DFT results

Task: estimate the DFT-PBEsol result for a neutral Ga vacancy (site 5 of 5) in ordered Ga0.625Al0.375N (space group P3m1, No. 156) (48-atom cell, from the pure elements) (remark: doubtful: it includes the strain energy of another functional's geometry).
Answer: energy of formation 7.76 eV

Q: What does DFT (LDA) give for a neutral vanadium vacancy in Sr2GaVO6 (space group Fm-3m, No. 225) (40-atom cell, from the pure elements) (remark: doubtful: it includes the strain energy of another functional's geometry)?
A: The energy of formation is 15.18 eV.

Q: What does DFT-PBE give for a neutral Cd vacancy in cadmium diarsenide (CdAs2) (space group I4_122, No. 98) (24-atom cell, Cd-rich) (remark: doubtful: it includes the strain energy of another functional's geometry)?
A: The energy of formation is 1.77 eV.

Task: estimate the PBE+D3(BJ) result for a neutral Au self-interstitial in gamma-brass Au5Cd8 (26-atom cell, Cd-rich) (remark: doubtful: it includes the strain energy of another functional's geometry).
Answer: energy of formation 0.43 eV

Q: What does LAK give for a neutral Sn vacancy (next to 1 Ge and 3 Si) in Sn2GeSi (space group P3m1) (32-atom cell, from the pure elements) (remark: doubtful: it includes the strain energy of another functional's geometry)?
A: The energy of formation is 2.77 eV.

Task: estimate the SevenNet-l3i5+D3(BJ) (machine-learned potential) result for a neutral Se vacancy (site 1 of 3) in Hf3ZrS5Se3 (space group Cm) (24-atom cell, from the pure elements).
Answer: energy of formation 3.26 eV

Q: What does DFT-PBEsol give for a neutral Bi-on-Te antisite defect (next to 3 Bi) in a sheet of Bi4Sb2Te9 (30-atom cell, from the pure elements)?
A: The energy of formation is 1.10 eV.

Task: estimate the PET-OMat-S+D3(BJ) (machine-learned potential) result for a neutral vacancy in trigonal selenium (27-atom cell, from the pure elements).
Answer: energy of formation 1.18 eV

Q: What does DFT (LDA) give for a neutral H interstitial defect in Pb2SnSe3 (space group P2/m, No. 10) (24-atom cell, from the pure elements) (remark: doubtful)?
A: The energy of formation is 0.96 eV.

Q: What does DFT (LDA) give for a neutral In vacancy (next to 1 As and 3 Sb) in In4GaAs2Sb3 (space group Cm) (30-atom cell, from the pure elements) (remark: doubtful: it includes the strain energy of another functional's geometry)?
A: The energy of formation is 2.25 eV.

Q: What does DFT-PBE give for a neutral Te vacancy (site 2 of 3) in Cd5HgS3Te3 (space group Pm, No. 6) (24-atom cell, from the pure elements)?
A: The energy of formation is 2.26 eV.

Task: estimate the DFT-PBEsol result for a neutral F interstitial defect in germanium nitride (Ge3N4) (space group I-43d, No. 220) (28-atom cell, Ge-rich).
Answer: energy of formation 1.06 eV

Q: What does revPBE+D3(BJ) give for a neutral Al vacancy (site 1 of 3) in GaAl5N6 (space group R3, No. 146) (48-atom cell, from the pure elements) (remark: doubtful: it includes the strain energy of another functional's geometry)?
A: The energy of formation is 9.36 eV.

Task: estimate the DFT (LDA) result for a neutral O interstitial defect in Ti2CN (space group R-3m, No. 166) (28-atom cell, from the pure elements).
Answer: energy of formation 1.70 eV

Task: estimate the DFT-PBEsol result for a neutral S vacancy (next to 3 Ti) in TiSnS4 (space group P-3m1) (24-atom cell, from the pure elements) (remark: doubtful: it includes the strain energy of another functional's geometry).
Answer: energy of formation 2.53 eV

Q: What does PET-MAD-S 1.6 (machine-learned potential) give for a neutral Si vacancy in PtPdSi (space group I-4m2, No. 119) (24-atom cell, from the pure elements) (remark: doubtful)?
A: The energy of formation is 2.06 eV.

Q: What does SevenNet-0 (machine-learned potential) give for a neutral Sn interstitial in SnSi3 (space group P3m1) (36-atom cell, Sn-rich)?
A: The energy of formation is 1.97 eV.

Task: estimate the MACE-MPA-0 (machine-learned potential) result for a neutral O vacancy (site 2 of 10) in YScSiO5 (space group C2, No. 5) (32-atom cell, from the pure elements).
Answer: energy of formation 6.84 eV

Q: What does PET-OMat-S (machine-learned potential) give for a neutral Li interstitial defect in aluminum antimonide (AlSb) (32-atom cell, Sb-rich)?
A: The energy of formation is -0.29 eV.

Task: estimate the DFT-r2SCAN result for a neutral Lu-on-Y antisite defect (site 1 of 2) in La2Y2Lu2O9 (space group P3m1, No. 156) (45-atom cell, from the pure elements).
Answer: energy of formation 0.22 eV

Task: estimate the DFT-PBEsol result for a neutral N vacancy in ZrMoN2 (space group P-6m2, No. 187) (36-atom cell, from the pure elements).
Answer: energy of formation 3.16 eV

Q: What does DFT (LDA) give for a neutral S vacancy (next to 3 Ta) in TaMoS2Se2 (space group P3m1, No. 156) (24-atom cell, from the pure elements) (remark: doubtful: it includes the strain energy of another functional's geometry)?
A: The energy of formation is 3.69 eV.

Q: What does DFT-PBE give for a neutral Si-on-Ge antisite defect (site 1 of 3) in ordered Ge0.75Si0.25 (space group R-3m, No. 166) (72-atom cell, Si-rich)?
A: The energy of formation is 0.05 eV.

Task: estimate the DFT (LDA) result for a neutral O vacancy (site 3 of 6) in ordered Hf0.25Zr0.75O2 (space group Amm2, No. 38) (24-atom cell, from the pure elements) (remark: doubtful: it includes the strain energy of another functional's geometry).
Answer: energy of formation 6.89 eV

Task: estimate the r2SCAN+D3(BJ) result for a neutral Hf-on-Zr antisite defect in Hf2ZrS3Se3 (space group P3m1, No. 156) (36-atom cell, from the pure elements).
Answer: energy of formation -0.02 eV

Task: estimate the PET-OMat-S (machine-learned potential) result for a neutral In vacancy in InAlS3 (space group P6_3/mmc, No. 194) (30-atom cell, from the pure elements).
Answer: energy of formation 4.68 eV

Q: What does DFT-PBE give for a neutral Cd vacancy (site 4 of 4) in BeCd4Zn3Te8 (space group Pm, No. 6) (32-atom cell, from the pure elements) (remark: doubtful: it includes the strain energy of another functional's geometry)?
A: The energy of formation is 0.95 eV.

Q: What does r2SCAN+D3(BJ) give for a neutral Al vacancy (site 3 of 5) in Al5P4As (space group R3m) (30-atom cell, from the pure elements) (remark: doubtful: it includes the strain energy of another functional's geometry)?
A: The energy of formation is 5.52 eV.

Task: estimate the DFT-r2SCAN result for a neutral H interstitial in half-Heusler LaPtBi (space group F-43m) (24-atom cell, from the pure elements) (remark: doubtful).
Answer: energy of formation 0.77 eV

Task: estimate the DFT (LDA) result for a neutral N vacancy (site 8 of 8) in GeSi2N4 (space group Pm, No. 6) (28-atom cell, from the pure elements) (remark: doubtful: it includes the strain energy of another functional's geometry).
Answer: energy of formation 5.92 eV

Q: What does PET-OMat-S (machine-learned potential) give for a neutral N vacancy (site 1 of 2) in Ti2HfCN2 (space group Imm2, No. 44) (30-atom cell, from the pure elements)?
A: The energy of formation is 2.77 eV.

Q: What does SevenNet-l3i5 (machine-learned potential) give for a neutral Zn-on-Mg antisite defect (site 2 of 2) in ordered Mg0.75Zn0.25O (space group R-3m, No. 166) (32-atom cell, from the pure elements)?
A: The energy of formation is 2.74 eV.